{"formula": "TaSb2", "sg": "I4/mmm", "xc": "r²SCAN", "density of states within about 0.2 eV of the Fermi energy [states/eV per atom]": 0.494, "intraband plasma frequency ω_p (isotropic average) [eV]": 6.683, "Drude plasma frequency for light polarized in the basal plane [eV]": 6.831, "intraband plasma energy for polarisation parallel to the c axis [eV]": 6.376, "product of resistivity and electron mean free path, averaged over directions [10⁻¹⁶ Ω m²]": 10.18, "ρλ figure of merit for basal-plane transport [10⁻¹⁶ Ω m²]": 9.636}
{"formula": "Y3AlO", "sg": "Pm-3m", "xc": "HSE12s", "density of states within about 0.2 eV of the Fermi energy [states/eV per atom]": 0.466}
{"formula": "In5P2Bi3", "sg": "I-4m2", "xc": "HSE06", "density of states within about 0.2 eV of the Fermi energy [states/eV per atom]": 0.035}
{"formula": "MgPt2Zn3", "sg": "P6/mmm", "xc": "HSE06", "density of states within about 0.2 eV of the Fermi energy [states/eV per atom]": 0.295}
{"formula": "MgLa2Y", "sg": "P4mm", "case": "+0.8% biaxial strain in the (001) plane", "xc": "r²SCAN", "density of states within about 0.2 eV of the Fermi energy [states/eV per atom]": 1.272, "average electron speed at the Fermi level [10⁵ m/s]": 2.873, "energy relative to the unstrained structure [meV/atom]": 0.303, "average in-plane stress (tensile positive) [GPa]": 0.222}
{"formula": "CdPt2In", "sg": "Pmm2", "xc": "BLYP", "remark": "doubtful", "density of states within about 0.2 eV of the Fermi energy [states/eV per atom]": 0.291, "average electron speed at the Fermi level [10⁵ m/s]": 10.98}
{"formula": "CoSiN2", "sg": "P63/mmc", "case": "on the lattice of CoCN2", "xc": "PBEsol", "density of states within about 0.2 eV of the Fermi energy [states/eV per atom]": 0.737}
{"formula": "Mg2YSi2", "sg": "I4/mmm", "xc": "TPSS", "density of states within about 0.2 eV of the Fermi energy [states/eV per atom]": 0.420}
{"formula": "PtAg2Cu3", "sg": "P2/m", "case": "on the lattice of NiAg2Cu3", "xc": "PBEsol", "density of states within about 0.2 eV of the Fermi energy [states/eV per atom]": 0.308}
{"formula": "MoRuIrO6", "sg": "P3m1", "case": "-0.5% biaxial strain in the (0001) plane", "xc": "PBEsol", "density of states within about 0.2 eV of the Fermi energy [states/eV per atom]": 0.312, "spin polarization near the Fermi level [%]": -8.18, "maximum site-projected spin moment [Bohr magnetons]": 1.245, "energy relative to the unstrained structure [meV/atom]": 0.831, "average in-plane stress (tensile positive) [GPa]": -2.652}
{"formula": "In2Te", "sg": "Cmcm", "case": "+1% biaxial strain in the (100) plane", "xc": "HSE06", "density of states within about 0.2 eV of the Fermi energy [states/eV per atom]": 0.287, "energy relative to the unstrained structure [meV/atom]": 0.838, "average in-plane stress (tensile positive) [GPa]": 0.456}
{"formula": "Ge3Si2C", "sg": "P3m1", "case": "+2.4% biaxial strain in the (11-20) plane", "xc": "r²SCAN+SOC", "density of states within about 0.2 eV of the Fermi energy [states/eV per atom]": 0.064, "energy relative to the unstrained structure [meV/atom]": 13.62, "average in-plane stress (tensile positive) [GPa]": 4.823}